First-principles data

r2SCAN predicts that Pt2MnAl (I4/mmm) has a mean Bader basin volume (Pt) of 21.6 Å³, a mean Bader basin volume (Mn) of 9.8 Å³ and a mean Bader basin volume (Al) of 5.5 Å³.

r2SCAN+rVV10 gives orthorhombic La2MgN (Imma, no. 74) a mean Bader basin volume (La) of 27.9 Å³, a mean Bader basin volume (Mg) of 37.4 Å³ and a mean Bader basin volume (N) of 17.2 Å³.

r2SCAN+U predicts that cubic SrCu3Rh4O12 (Im-3, no. 204) has a mean Bader basin volume (Sr) of 14.0 Å³, a mean Bader basin volume (Cu) of 9.5 Å³, a mean Bader basin volume (Rh) of 10.7 Å³ and a mean Bader basin volume (O) of 10.2 Å³.

r2SCAN predicts that Sr4Ag3Ga (Pmm2) has a mean Bader basin volume (Sr) of 23.6 Å³, a mean Bader basin volume (Ag) of 39.6 Å³ and a mean Bader basin volume (Ga) of 39.0 Å³.